Calculated properties

Crystal & Space group & Case & Functional & Remark & Result \\
\hline
Al$_2$C$_3$Hf$_8$N$_3$ & P$\bar{3}$m1, No. 164 & point defect $\mathrm{P_{N}}$ (site 2 of 2), 1 in 9 & PBEsol & - & density of states within about 0.4 eV of the Fermi level 0.262 states/eV per atom \\
AuC$_2$SbTi$_4$ & P$\bar{6}$m2, No. 187 & - & HSE06 & - & density of states within about 0.4 eV of the Fermi level 0.461 states/eV per atom \\
O$_9$ScSr$_3$Ta$_2$ & P$\bar{3}$m1, No. 164 & point defect $\mathrm{Ba_{Sr}}$ (site 2 of 2), 1 in 6 & HSE12s & - & density of states within about 0.4 eV of the Fermi level 0.178 states/eV per atom \\
AlC$_4$Ti$_8$ & I4/m, No. 87 & point defect $\mathrm{V_{Ti}}^{0}$ (site 1 of 2), 26-atom cell & PBEsol & - & density of states within about 0.4 eV of the Fermi level 0.678 states/eV per atom \\
GeNi$_3$RuSi$_3$ & R3, No. 146 & - & PBEsol & - & density of states within about 0.4 eV of the Fermi level 0.336 states/eV per atom \\
CaMg$_8$Y$_3$ & P3m1, No. 156 & point defect $\mathrm{C_{i}}^{0}$, 36-atom cell & PBEsol & - & density of states within about 0.4 eV of the Fermi level 0.879 states/eV per atom \\
Ta5WMo6 & Immm & neutral Mo vacancy (next to 7 Ta and 1 W), 24-atom cell & HSE06 & - & density of states within about 0.4 eV of the Fermi level 0.624 states/eV per atom \\
Ag$_3$Co$_3$Ni$_2$ & Cmmm, No. 65 & - & HSE06 & doubtful: the run may have ended in a false, metastable or unconverged electronic or spin state & density of states within about 0.4 eV of the Fermi level 0.359 states/eV per atom; spin polarisation near the Fermi level -42.29 %; largest spin moment on one atom 2.157 μB \\
alpha-OSn & P4/nmm, No. 129 & point defect $\mathrm{Fe_{Sn}}$, 1 in 16 & r²SCAN+rVV10 & - & density of states within about 0.4 eV of the Fermi level 0.028 states/eV per atom; spin polarisation near the Fermi level -12.06 %; net spin moment of the cell 4 μB; largest spin moment on one atom 3.499 μB \\
CuO & P4$_2$/mmc, No. 131 & point defect $\mathrm{Nb_{Cu}}$, 1 in 16 & PBEsol & - & density of states within about 0.4 eV of the Fermi level 0.598 states/eV per atom \\
Ag3Cu2 & I4/mmm & Ni substituting for Cu, 1 in 10 & HSE06 & - & density of states within about 0.4 eV of the Fermi level 0.225 states/eV per atom \\
Ga$_2$La$_5$Sn & I4/mcm, No. 140 & - & LDA & - & density of states within about 0.4 eV of the Fermi level 1.190 states/eV per atom \\
Cu3AsS4 & P-43m & Sn substituting for Cu, 1 in 12 & r²SCAN & - & density of states within about 0.4 eV of the Fermi level 0.387 states/eV per atom \\
PdAgZn2 & Fm-3m & Cu substituting for Pd, 1 in 8 & r²SCAN+SOC & - & density of states within about 0.4 eV of the Fermi level 0.280 states/eV per atom \\
BiIn$_3$Te$_4$ & I4/mmm, No. 139 & point defect $\mathrm{Bi_{Te}}^{0}$ (next to 1 Bi and 5 In), 32-atom cell & r²SCAN & - & density of states within about 0.4 eV of the Fermi level 0.434 states/eV per atom \\
NiPd$_{12}$Sn$_3$ & P4/mmm, No. 123 & - & PBEsol & - & density of states within about 0.4 eV of the Fermi level 0.853 states/eV per atom \\
Nb$_3$Rh & P4/mmm, No. 123 & - & HSE06 & - & density of states within about 0.4 eV of the Fermi level 0.655 states/eV per atom \\
Y2AuCuSi2 & P-6m2 & - & HSE12s & - & density of states within about 0.4 eV of the Fermi level 0.305 states/eV per atom \\
Ca2Ag3AlSn4 & P-4m2 & neutral Ca vacancy, 30-atom cell & r²SCAN & - & density of states within about 0.4 eV of the Fermi level 0.269 states/eV per atom \\
Sr2AgCu3P4 & P-4m2 & neutral P vacancy (site 2 of 3), 30-atom cell & r²SCAN+SOC & - & density of states within about 0.4 eV of the Fermi level 0.335 states/eV per atom \\
Co$_3$U & C2/m, No. 12 & - & rVV10 & - & density of states within about 0.4 eV of the Fermi level 1.627 states/eV per atom \\
KAg2 & P63/mmc & La substituting for K, 1 in 12 & r²SCAN & - & density of states within about 0.4 eV of the Fermi level 0.328 states/eV per atom \\
Nb$_2$S$_8$SnTi & - & point defect $\mathrm{V_{S}}^{0}$ (site 6 of 8) in a sheet, 36-atom cell & PBEsol & - & density of states within about 0.4 eV of the Fermi level 0.312 states/eV per atom \\
Cu$_3$OS$_4$Sr$_2$ & Imm2, No. 44 & - & LDA & - & density of states within about 0.4 eV of the Fermi level 0.527 states/eV per atom \\
Pd5ZnP & P4/mmm & As substituting for P, 1 in 4 & r²SCAN & - & density of states within about 0.4 eV of the Fermi level 0.426 states/eV per atom \\
Al$_9$Mo$_3$Ti$_4$ & P4/mmm, No. 123 & point defect $\mathrm{V_{Mo}}^{0}$ (site 2 of 2), 32-atom cell & MS-PBEl & - & density of states within about 0.4 eV of the Fermi level 0.631 states/eV per atom \\
Ge5Se6 & C2/m & - & r²SCAN-L & - & density of states within about 0.4 eV of the Fermi level 0.450 states/eV per atom \\
MoSi$_4$Ti$_3$ & Cmc2$_1$, No. 36 & point defect $\mathrm{V_{Mo}}^{0}$, 32-atom cell & r²SCAN & - & density of states within about 0.4 eV of the Fermi level 0.466 states/eV per atom \\
CuMoTi$_2$ & Fm$\bar{3}$m, No. 225 & point defect $\mathrm{V_{Cu}}^{0}$, 32-atom cell & r²SCAN+D3(BJ) & - & density of states within about 0.4 eV of the Fermi level 0.749 states/eV per atom \\
BaRu2Ge2 & Fddd & - & HSE06 & - & density of states within about 0.4 eV of the Fermi level 0.200 states/eV per atom \\
Ag$_8$Ge & C2/m, No. 12 & - & optB88-vdW & doubtful & density of states within about 0.4 eV of the Fermi level 0.262 states/eV per atom \\
Cr3Si-type Mo$_3$Si & - & point defect $\mathrm{Re_{Si}}$, 1 in 8 & HSE12s & - & density of states within about 0.4 eV of the Fermi level 0.495 states/eV per atom \\